DFT results

| Compound | Symmetry | Method | Remark | Result |
|---|---|---|---|---|
| BeAs2 | #14 | HSE06 + SOC | - | undoped electrical conductivity over relaxation time along the best-conducting direction at 600 K 4e-05 ×10¹⁸ per Ω m s; σ/τ (no doping, second principal direction, T = 600 K) 1e-05 ×10¹⁸ per Ω m s; undoped electrical conductivity over relaxation time along the third principal axis at 600 K 3e-06 ×10¹⁸ per Ω m s |
| CuAs3O8 | C2/m | HSE06 + SOC | - | undoped electrical conductivity over relaxation time along the best-conducting direction at 600 K 0.0023 ×10¹⁸ per Ω m s; undoped electrical conductivity over relaxation time along the best-conducting direction at 900 K 0.084 ×10¹⁸ per Ω m s; σ/τ (no doping, second principal direction, T = 600 K) 0.0014 ×10¹⁸ per Ω m s; σ/τ (no doping, second principal direction, T = 900 K) 0.048 ×10¹⁸ per Ω m s; undoped electrical conductivity over relaxation time along the third principal axis at 600 K 0.00075 ×10¹⁸ per Ω m s; undoped electrical conductivity over relaxation time along the third principal axis at 900 K 0.026 ×10¹⁸ per Ω m s |
| Ag3InAl2Se6 | #82 | r2SCAN + SOC | The undoped crystal's own electrons and holes change the coefficient by 10 μV/K or more up to 10¹⁸ per cm³ at 900 K, and the second set's often at heavier doping and lower temperature too. Those values hang on the gap, and on giving electrons and holes the same relaxation time. r2SCAN usually makes a gap too narrow. HSE06 gives these bands a gap of 1.75 eV | σ/τ at zero doping and T = 600 K 3.3e-05 ×10¹⁸ per Ω m s |
| 6-MnP4 | P-1 | r2SCAN + SOC | The undoped crystal's own electrons and holes change the coefficient by 10 μV/K or more up to 10¹⁸ per cm³ at 600 K and up to 10¹⁹ at 900 K, and the second set's often at heavier doping and lower temperature too. Those values hang on the gap, and on giving electrons and holes the same relaxation time. r2SCAN usually makes a gap too narrow | σ/τ at zero doping and T = 300 K 5e-06 ×10¹⁸ per Ω m s |
| Ag2ZnIn2S5 | Cm | HSE06 + SOC | - | σ/τ at zero doping and T = 600 K 2.8e-05 ×10¹⁸ per Ω m s |
| Sb8Te9 | R-3m | HSE06 + SOC | - | σa/τ (undoped, 900 K) 8.0 ×10¹⁸ per Ω m s; σc/τ (undoped, 300 K) 0.54 ×10¹⁸ per Ω m s; σc/τ (undoped, 600 K) 0.65 ×10¹⁸ per Ω m s |
| MoSeS | #187 | r2SCAN + SOC | The undoped crystal's own electrons and holes change the coefficient by 10 μV/K or more up to 10¹⁸ per cm³ at 600 K and up to 10¹⁹ at 900 K, and the second set's often at heavier doping and lower temperature too. Those values hang on the gap, and on giving electrons and holes the same relaxation time. r2SCAN usually makes a gap too narrow. HSE06 gives these bands a gap of 0.97 eV | σa/τ (undoped, 300 K) 1.5e-05 ×10¹⁸ per Ω m s; σc/τ (undoped, 300 K) 3.8e-06 ×10¹⁸ per Ω m s |
| Ag2GeO3 | #19 | HSE06 + SOC | - | σa/τ (undoped, 600 K) 2.8e-05 ×10¹⁸ per Ω m s; conductivity-to-relaxation-time ratio (undoped, b direction, 600 K) 2e-05 ×10¹⁸ per Ω m s; σc/τ (undoped, 600 K) 3.1e-05 ×10¹⁸ per Ω m s |
| BaSr3Bi2O | #107 | HSE06 + SOC | - | σ/τ at zero doping and T = 300 K 2.7e-06 ×10¹⁸ per Ω m s |
| Ba2SrTe3 | #164 | HSE06 + SOC | - | σa/τ (undoped, 900 K) 3.1e-05 ×10¹⁸ per Ω m s; σc/τ (undoped, 900 K) 3e-05 ×10¹⁸ per Ω m s |
| BaSrOTe | #129 | r2SCAN + SOC | - | σa/τ (undoped, 900 K) 0.00012 ×10¹⁸ per Ω m s; σc/τ (undoped, 900 K) 7.1e-05 ×10¹⁸ per Ω m s |
| ordered SnTe0.25S0.75 | #6 | HSE06 + SOC | - | undoped electrical conductivity over relaxation time along the best-conducting direction at 300 K 9e-06 ×10¹⁸ per Ω m s; σ/τ (no doping, second principal direction, T = 300 K) 8.3e-06 ×10¹⁸ per Ω m s |